Computed values

Si dangling bond (backed by three N) with added H near the interface of SiO2 on Si3N4, 2.0 Å into the a-Si$_{3}$N$_{4}$ from interface 1; r2SCAN (remark: one site in one model; shallow levels aren't counted; a lower structure may be missing); lowest-formation-energy charge state across the whole amorphous Si$_{3}$N$_{4}$ band gap 0.00 e